First-principles data

Task: estimate the PET-OMAD-S (machine-learned potential) result for Al5C3N (P63mc) (-1% uniaxial strain along [11-20]).
Answer: strain energy 0.893 meV/atom and uniaxial stress σ (positive in tension) -2.518 GPa

Q: What does MS-B86bl give for 2H-CuAlO2 (P63/mmc) (-4.5% uniaxial strain along [1-100])?
A: The strain energy is 19.25 meV/atom and the uniaxial stress σ (positive in tension) is -13.38 GPa.

Task: estimate the SevenNet-l3i5 (machine-learned potential) result for Cu3PSe4 (P-43m) (+1% biaxial strain in the (001) plane).
Answer: strain energy 0.660 meV/atom and mean biaxial stress (tension positive) 0.500 GPa

Task: estimate the DFT-r2SCAN result for monoclinic Ba2BiSbO6 (+2% uniaxial strain along [100]).
Answer: strain energy 3.220 meV/atom and uniaxial stress σ (positive in tension) 3.237 GPa

Task: estimate the DFT-HSE06 result for Cu3AsS4 (P-43m) (-1% uniaxial strain along [110]).
Answer: strain energy 0.529 meV/atom and uniaxial stress σ (positive in tension) -0.927 GPa

Q: What does MACE-MPA-0+D3(BJ) (machine-learned potential) give for orthorhombic copper germanate (-1% biaxial strain in the (001) plane) (remark: not the ground state)?
A: The strain energy is 1.092 meV/atom and the mean biaxial stress (tension positive) is -1.465 GPa.

Task: estimate the r2SCAN+D3(BJ)-ATM result for Cd3ZnSeTe3 (R3m) (-0.75% biaxial strain in the (10-10) plane).
Answer: strain energy 0.800 meV/atom and mean biaxial stress (tension positive) -0.544 GPa

Task: estimate the Stillinger-Weber (force field) result for Cd4Zn3S5Te2 (R3m) (+1% biaxial strain in the (0001) plane, other dimensions held).
Answer: strain energy 2.889 meV/atom and mean biaxial stress (tension positive) 1.816 GPa